Calculated properties

| compound | space group | case | functional | remark | result |
|---|---|---|---|---|---|
| porous methylated silica glass (SiCOH) containing two CH3 groups per three Si (modeled by Si27C18O45H54) | - | reaction Si-O + HBr → Si-Br + H-O of one molecule with one Si-O bond, attack on Si bonded to 3 O and 1 C, cleaving one typical 1.62 Å bond to O that bridges 2 Si at 141° | r2SCAN+rVV10 | the glass is a bond-switching model | zero-point correction ΔE_ZPE for the intact molecule adjacent to the bond before reaction (vs. isolated molecule and pristine glass) 0.04 eV; ΔZPE of reaction (vs. free molecule + bare glass) 0.13 eV |
| alpha-Al2O3 | - | defect pair of a C atom occupying an Al lattice site and a N atom occupying an O lattice site (CAl–NO), charge -1, spin 1/2, about C1 symmetry, nucleus: Al with 5 O at 1.87 to 1.99 Å and 1 N at 2.01 Å, 2.87 Å from the atom with the most spin | PBEsol on HSE06 geometries | this charge is never the stable one | spin density integrated over the atom's Voronoi cell 0.015 electrons |
| BAs | F-43m | Lomer edge dislocation, Burgers vector 1/2⟨110⟩, line along ⟨110⟩, glide plane (001), core structure: 5/7 ring, dipole array with cores 16 Å apart | dielectric-dependent r2SCAN hybrid on r2SCAN geometries | not checked against measurements; the crystal between the cell's cores is strongly sheared | mean line energy of the As and B cores, including core and elastic contributions 1.782 eV/Å |
| Re_W point defect in 1L Janus WSSe (2H), free-standing | - | - | HSE06 | a hybrid suits the metal reservoir poorly; not checked against measurements | E_f(q = 0), μ_Re = μ(hcp Re), μ_W = μ(bcc W) 1.65 eV |
| gas-phase reaction AlH2(CH3O) → AlH(CH3O) + H | - | - | a collision-limit estimate on r2SCAN-D4//PBE0-D3(BJ) with Lindemann falloff | not checked against measurements | log10(k_max / s⁻¹) at 300 °C in 100 Pa N2, with k_max an upper bound on the rate constant -13.9 |
| an isolated pair of neutral K atoms | - | lowest electronic state found, relative to the separate atoms | scalar-relativistic Hartree-Fock | not checked against measurements | interaction energy at a separation of 3 Å 0.670 eV; interaction energy at a separation of 3.25 Å 0.411 eV |
| the aqueous cleavage of the Si-C bond of Si(CH2SiH3)F2-CH2SiH3 (a cluster model of SiC or SiCO) by acid hydrolysis with H3O⁺ | - | 3 further explicit waters, etchant at 1 mol/L, direct path with no adduct | r2SCAN-D4/SMD//B3LYP-D4 | this method missed its lab check; the change with temperature is unreliable; probably too high, as the hydronium must stay beside the bond | decadic logarithm of the Eyring–Polanyi rate per bond in s⁻¹ at 80 °C with etchant at 1 mol dm⁻³ -16.9; decadic logarithm of the Eyring–Polanyi rate per bond in s⁻¹ at 160 °C with etchant at 1 mol dm⁻³ -12.9 |
| CH3N(C)CH2C(CH2)O(ads) → CH3N(C)CH2C(CH)O(ads) + H(ads) on the Ni(111) surface | - | - | optB88-vdW//rev-vdW-DF2 | not checked against measurements | energy change of the surface reaction, each species adsorbed on its own 0.08 eV |
| coincidence interface of tetragonal WSi2(110) with N-terminated TiN(111) | - | surface cell ratio 4:9, misorientation 0.2°, ε1 = 1.2% and ε2 = 0.4% in TiN | r2SCAN | an idealized interface; a lower structure may exist | shortest Si-N distance across the interface 1.70 Å; shortest Si-Ti distance across the interface 2.63 Å; shortest W-N distance across the interface 2.03 Å; shortest W-Ti distance across the interface 2.76 Å |
| cyclo-CH(O)CHCH2CHCHCH adsorbed on Rh(211) | - | - | rev-vdW-DF2 | - | q_Bader(ads) -0.56 e; ΔΦ (after minus before adsorption) at one adsorbate per 1.07 nm² -0.57 eV; highest-frequency harmonic mode of the adsorbate 3065 cm⁻¹ |
| cubic TiSrO3 | Pm-3m | Ni in an interstitial position (Ni_i) | HSE06 | - | nearest-neighbour Ni–O distance, charge state +4 1.75 Å; nearest-neighbour Ni–O distance, charge state +3 1.75 Å; nearest-neighbour Ni–O distance, charge state +2 1.85 Å; nearest-neighbour Ni–O distance, charge state +1 2.00 Å |
| Si0.5Ge0.5(100)(2×1) surface with one chlorine atom bonded to each end of every dimer | - | surface Ge atom (bonded to Cl, 2 Si and Ge; 2.1 Å below the surface's top heavy atom; one of 2 alike) | r2SCAN+rVV10 | one random arrangement of the alloy | length of the Ge–Cl bond 2.16 Å; minimum Ge–Si bond length 2.41 Å; d_max(Ge–Si) 2.46 Å; length of the Ge–Ge bond 2.44 Å |
| gas-phase ligand exchange Ni(CH2CHCH2)Cp + AlI3 → NiCpI + Al(CH2CHCH2)I2 | - | - | ωB97M-V//ωB97X-D3(BJ) | not checked against measurements; spin-contaminated | 298 K enthalpy of the transition structure for elementary step 1 of 2 on the singlet PES relative to infinitely separated reactants -27.7 kJ/mol |
| polar orthorhombic (Pca21) ZrO2 with Mg on 3.12% of the cation sites and compensating vacancies on 1.56% of the O sites | - | biaxially strained (-1%) (111) film, one Zr31MgO63 special quasi-random supercell, monodomain state, direction 1 the long axis and direction 3 the polar axis, with P measured from fluorite | r2SCAN | not checked against measurements | elastic stiffness coefficient c44 (Voigt notation) 82 GPa; elastic stiffness coefficient c55 (Voigt notation) 79 GPa; elastic stiffness coefficient c66 (Voigt notation) 115 GPa |
| titanium silicide (TiSi2) | Cmcm | Ti monovacancy (VTi) | PBEsol + transition-state theory with r2SCAN vibrations | the same calculation in r2SCAN missed its lab check on diffusion in compounds; a lower path may exist | log10 of the defect diffusion coefficient along the b axis in cm²/s at 300 °C -56.7 |
| amorphous InGaZnO4 of low density (5.24 g/cm³) | - | O atom (bonded to 1 In, 1 Ga and 1 Zn; 3.06 Å from the defect) at an O vacancy holding one H (charge -1; as H on metal; the missing O was bonded to 2 In and 1 Ga; nearest metals Ga at 1.8 Å, In at 2.2 Å, In at 2.5 Å, Ga at 3.2 Å and In at 3.5 Å) | LAK on r2SCAN geometries | such values missed their lab check; a learned potential made the glass; metals trap two of the electrons, and in HSE06 such forms are almost never as stable as charge +1; includes a lasting rearrangement of the glass | ¹⁷O C_Q 4.81 MHz |
| In–Sn pair (neutral atoms, isolated) | - | unrestricted formalism, lowest electronic state obtained | scalar-relativistic r2SCAN | - | N_α − N_β at R = 0.9 Å 1; N_α − N_β at R = 1 Å 1; N_α − N_β at R = 1.1 Å 1; N_α − N_β at R = 1.2 Å 1; N_α − N_β at R = 1.3 Å 1; N_α − N_β at R = 1.4 Å 1 |
| transition state of the gas-phase silylation Pt(CH3)3Cp + SiH4 → Pt(SiH3)(CH3)3 + CpH | - | on the singlet surface | ωB97X-D3(BJ) | - | bond-breaking Pt···C distance 2.22 Å; Pt-C Mayer bond order (breaking bond) 0.86; bond-breaking H···Si distance 2.06 Å; H-Si Mayer bond order (breaking bond) 0.27; length of the forming Pt–Si bond 2.45 Å; MBO of the forming Pt–Si bond 0.63 |
| single Mo adatom on uncoated NiAl(110) | - | - | RPBE | the same calculation in r2SCAN+rVV10 missed its lab check on barriers; functionals disagree on its spin | activation energy for adatom hopping along the easiest direction 0.422 eV; adatom migration barrier for hopping in the second most favourable direction 0.443 eV |
| gaseous Ti(OiPr) | - | name: isopropoxotitanium | ωB97X-D3(BJ) | a ground state's spin is unsure | d(Ti–O) 1.827 Å |
| ordinary Si–Si bond in the vicinity of the Si(001)/Si4O5N2 interface | - | 0.1 Å into the amorphous Si4O5N2 from interface 2, total charge 0, reaction: among the atoms of Si-Si + H2O, a step that breaks Si-Si and O-H and forms Si-H, Si-O and Si-H | HISS | one path at one site in one model; a more direct path may be much lower; not checked against measurements | energy at the top of the minimum-energy path relative to the unreacted neutral site and isolated H2O 2.68 eV |
| 4H-SiC | - | defect pair of a C self-interstitial and O in an interstitial position (C_i–O_i), 4H polytype, charge -1, spin 1/2, about Cs symmetry, nucleus: O with 1 C at 1.42 Å and 3 Si at 1.93 to 1.94 Å, part of the defect, 2.22 Å from the atom with the most spin | DD-PBE0 on HSE06 geometries | - | isotropic hyperfine parameter a for ¹⁷O 1.73 MHz; ¹⁷O anisotropic hfi parameter (A∥ − a)/2 -1.14 MHz; electric quadrupole interaction constant eQV_zz/h of O-17 -8.30 MHz; spin density integrated over the atom's Voronoi cell 0.005 electrons |
| N_S in free-standing monolayer 2H-MoS2 under 2% biaxial tensile strain | - | - | rev-vdW-DF2 | a lower bound, as the guest's own compounds aren't counted; not checked against measurements | formation energy of the neutral defect under Mo-rich conditions, with μ_N referenced to N2 gas 0.62 eV; formation energy of the neutral defect under S-rich conditions, with μ_N referenced to N2 gas 1.94 eV |
| non-crystalline In2O3 | - | O atom (neighbours In at 2.13 Å (which has 5 O), In at 2.24 Å (5 O), In at 2.29 Å (5 O), In at 2.52 Å (6 O); 2.71 Å from the defect) at an O vacancy (charge +2; the missing O was bonded to 3 In; nearest metals In at 2.2 Å, In at 2.4 Å, In at 2.6 Å, In at 3.2 Å and In at 3.6 Å) | HSE06 ΔSCF on r2SCAN geometries | not checked against measurements; a learned potential made the glass; without the cell's charged background, about 0.2 eV higher per unit of positive charge | O 1s core-level shift (CLS) from the mean O binding energy in the pristine film 0.23 eV |